First-principles data

Formula, Space group, Functional, Remark, Mixing enthalpy with respect to Pm-3n Nb3Au and Pm-3n Nb3Al [meV/atom]
Nb6AlAu, Pm-3, rev-vdW-DF2, doubtful: the cell and its end members may not have kept one structure, -3.690